Computed values

formula	space group	case	method	electron work function [eV]
Sc4RhNi2	R-3m	(0001) slab, 21.6 Å thick film	GGA-PBEsol	2.67